Within r2SCAN meta-GGA, hexagonal Gd2O3 (space group P-3m1) (biaxial ε∥ = +1.6%, (11-20) plane) (remark: doubtful) is found to have a mean electron mass of 2.85 electron masses.

HgPbSe2 (space group P3m1) was studied in r2SCAN meta-GGA, where its mean electron mass equals 0.15 electron masses.

Within HSE06 hybrid DFT, ZnSe (space group P42/mnm) (biaxial ε∥ = +0.75%, (100) plane) is found to have a mean electron mass of 0.14 electron masses. In experiments on unstrained ZnSe (phase not stated), the electron mass is 0.17 m_e (300 K, zincblende and wurtzite not distinguished).

CsAgS3 (space group C2/c) (+1% biaxial strain in the (001) plane) was studied in r2SCAN meta-GGA, where its mean electron mass equals 0.54 electron masses.